V_O near the a-HfO2/1L-MoS2 interface, within a-HfO2, 6.1 Å beyond interface 2, first shell of 3 Hf by HSE06+D3(BJ) (remark: one site in one model; this method missed its lab check) => Fermi contact coupling of 177Hf at the atom carrying the most spin, charge state +1 659.5 MHz
TaBr5(a) → TaBr4(a) + Br(a) on Si-terminated TaSi2(10-12) predosed to a coverage of 7.9 Cl atoms/nm², simulation cell of 1.53 nm² in the surface plane by r²SCAN+rVV10//rev-vdW-DF2 (remark: the same calculation in rev-vdW-DF2 missed its lab check on clean surfaces' barriers; the surface itself rearranges; the layer rearranges into a lower form than its reference; counts from the reactant's rearranged layer; the top may be too high, as its layer is in a higher form than the reactant's; may include a further rebuilding of the surface) => forward barrier E_a,fwd, referenced to the adsorbed reactant 1.27 eV
amorphous In-Ga-Zn oxide (In:Ga:Zn = 2:1:3), Zn atom (bonded to 4 O; 2.98 Å from the defect) at an O vacancy with one H 2.2 Å away (charge -1; as H on metal; the missing O was bonded to 1 Ga and 2 Zn; the metals nearest to the vacant site are In at 1.6 Å, In at 1.8 Å, Ga at 2.5 Å, Zn at 2.6 Å and Zn at 3.2 Å) by LAK on r²SCAN geometries (remark: such values missed their lab check; a learned potential made the glass; the structure isn't a minimum in HSE06; metals trap two of the electrons, and in HSE06 such forms are almost never as stable as charge +1; includes a lasting rearrangement of the glass) => QCC C_Q for Zn-67 23.7 MHz
WCl6_ads + BH2_ads → WCl5_ads + BH2Cl_ads over W(110) by harmonic transition-state theory on optB88-vdW//rev-vdW-DF2 (remark: the same calculation in rev-vdW-DF2 missed its lab check on barriers; only an estimate, as no saddle converged; further bonds break past the saddle) => log10(k_f/s⁻¹) at 200 °C, per site at unit coverages 12.5, log10(k_f/s⁻¹) at 300 °C, per site at unit coverages 12.5, log10(k_f/s⁻¹) at 400 °C, per site at unit coverages 12.5, 300 °C reverse rate constant per site at unit coverages, log10(k/s⁻¹) -11.5